Within DFT-r2SCAN, Rb5PaO5 (C2/c) is found to have a hole mass (at 8° from [10−1]) of 1.7 m_e, a hole mass (at 19° from [101]) of 7.0 m_e and a hole mass (along b) of 17 m_e.
ZnNiGe2O6 (P21/c) was studied in r²SCAN+U, where its hole mass (along c) equals 1.5 m_e and its hole mass (along b) equals 13 m_e.
Within DFT-r2SCAN, monoclinic IrLi3F7 (Cm, monoclinic) is found to have a hole mass (along b) of 18 m_e, a hole mass (at 6° from [10−1]) of 22 m_e and a hole mass (at 18° from [101]) of 42 m_e.
Within DFT-r2SCAN, monoclinic tin(II) phosphate (P2_1/c, monoclinic) is found to have a hole mass (at 2° from [101]) of 1.1 m_e, a hole mass (along b) of 2.1 m_e and a hole mass (at 24° from [10−1]) of 2.9 m_e.
tetragonal RuSrNaO4 (I4mm, tetragonal) was studied in DFT-r2SCAN, where its hole mass (in the ab plane) equals 2.4 m_e and its hole mass (along c) equals 3.3 m_e.
tetragonal Bi2YO4Br (P4/mmm, tetragonal) was studied in DFT-r2SCAN, where its hole mass (in the ab plane) equals 1.0 m_e and its hole mass (along c) equals 0.89 m_e.
triclinic V4O5F7 (P1, triclinic) was studied in r²SCAN+U, where its hole mass (at 25° from [1−11]) equals 9.6 m_e and its hole mass (at 13° from [110]) equals 39 m_e.
Within DFT-r2SCAN, monoclinic NbLuCa2O6 (P2_1/c, monoclinic) is found to have a hole mass (at 10° from the normal to the ab plane) of 1.2 m_e, a hole mass (along b) of 4.8 m_e and a hole mass (at 10° from a) of 5.8 m_e.
Within DFT-r2SCAN, orthorhombic ZnCuRbS2 (Cmme, orthorhombic) is found to have a hole mass (along a) of 0.68 m_e, a hole mass (along c) of 4.1 m_e and a hole mass (along b) of 4.3 m_e.
NaCa2PuTe4 (P2/m) was studied in r²SCAN+rVV10, where its hole mass (along b) equals 0.29 m_e, its hole mass (at 7° from a) equals 0.70 m_e and its hole mass (at 7° from the normal to the ab plane) equals 1.2 m_e.
RbLiMnI4 (I-4) was studied in r²SCAN+U+rVV10, where its hole mass (in the ab plane) equals 19 m_e and its hole mass (along c) equals 11 m_e.
Within DFT-r2SCAN, tetragonal InAuMg2S4 (I-42m, tetragonal) is found to have a hole mass (in the ab plane) of 1.1 m_e and a hole mass (along c) of 3.6 m_e.
Within r²SCAN+U, triclinic Co2Ni2Li3O8 (P-1, triclinic) is found to have a hole mass (at 18° from [1−1−1]) of 0.79 m_e, a hole mass (at 18° from [11−1]) of 2.1 m_e and a hole mass (at 19° from [1−11]) of 2.6 m_e.
rhombohedral Bi2CaTe4 (R-3m, rhombohedral) was studied in r²SCAN+rVV10, where its hole mass (in the ab plane) equals 0.42 m_e and its hole mass (along c) equals 2.3 m_e.
Within DFT-r2SCAN, triclinic Cu6OF11 (P1, triclinic) is found to have a hole mass (at 4° from a) of 5.5 m_e and a hole mass (at 14° from the normal to the ac plane) of 38 m_e.
orthorhombic LuCsF4 (Cmcm, orthorhombic) was studied in DFT-r2SCAN, where its hole mass (along a) equals 27 m_e and its hole mass (along c) equals 38 m_e.
hexagonal MoTeSe (P-6m2, hexagonal) was studied in r²SCAN+rVV10, where its hole mass (in the ab plane) equals 0.94 m_e and its hole mass (along c) equals 14 m_e.
tetragonal V2ThSrO8 (I-4m2, tetragonal) was studied in DFT-r2SCAN, where its hole mass (in the ab plane) equals 3.2 m_e and its hole mass (along c) equals 5.3 m_e.
K2HgSnTe4 (I-42m) was studied in r²SCAN+rVV10, where its hole mass (in the ab plane) equals 0.63 m_e and its hole mass (along c) equals 1.2 m_e.
Within r²SCAN+U, Ba2Ni(PO4)2 (P21/c) is found to have a hole mass (at 15° from c) of 24 m_e and a hole mass (along b) of 37 m_e.
Within r²SCAN+rVV10, triclinic C22H16N2O12 (P-1, triclinic) is found to have a hole mass (at 7° from c) of 11 m_e and a hole mass (at 16° from the normal to the ac plane) of 32 m_e.
Within r²SCAN+U, monoclinic Mn2ZnCuBa2F14 (C2/c, monoclinic) is found to have a hole mass (along b) of 6.4 m_e.
Within DFT-r2SCAN, tetragonal Rb3TeF8 (I-42m, tetragonal) is found to have a hole mass (in the ab plane) of 10 m_e and a hole mass (along c) of 11 m_e.
Within r²SCAN+U+rVV10, CsMnRuCl6 (P312) is found to have a hole mass (in the ab plane) of 7.5 m_e and a hole mass (along c) of 39 m_e.
Within DFT-r2SCAN, trigonal Re2CdBa3O9 (P-3m1, trigonal) is found to have a hole mass (in the ab plane) of 1.6 m_e and a hole mass (along c) of 19 m_e.
monoclinic VSn2NaBr8 (P2/m, monoclinic) was studied in r²SCAN+U+rVV10, where its hole mass (at 13° from the normal to the ab plane) equals 0.47 m_e, its hole mass (at 13° from a) equals 1.4 m_e and its hole mass (along b) equals 3.3 m_e.
Within r²SCAN+rVV10, hexagonal TiAlLa3Se7 (P6_3, hexagonal) is found to have a hole mass (in the ab plane) of 19 m_e and a hole mass (along c) of 0.67 m_e.
Within r²SCAN+rVV10, monoclinic C6H6Br2Cl2CuN4 (P2_1/c, monoclinic) is found to have a hole mass (along a) of 1.1 m_e.
Within r²SCAN+rVV10, trigonal Pb4I3Br5 (P3m1, trigonal) is found to have a hole mass (in the ab plane) of 3.5 m_e and a hole mass (along c) of 19 m_e.
Within r²SCAN+rVV10, C9H17NO2 (P-1) is found to have a hole mass (at 4° from b) of 5.6 m_e and a hole mass (at 26° from [10−1]) of 24 m_e.
monoclinic AgGe2AsS6 (C2/c, monoclinic) was studied in DFT-r2SCAN, where its hole mass (at 20° from c) equals 0.64 m_e, its hole mass (at 20° from the normal to the bc plane) equals 0.82 m_e and its hole mass (along b) equals 2.5 m_e.
monoclinic BeRbP (C2/m, monoclinic) was studied in r²SCAN+rVV10, where its hole mass (along b) equals 0.18 m_e and its hole mass (along c) equals 28 m_e.